Calculated properties

We ran DFT (PBE) on a (010)-oriented surface of HfTiN₂ (No. 59) (6.6 Å film) and found that its surface energy is 1.35 J m-2.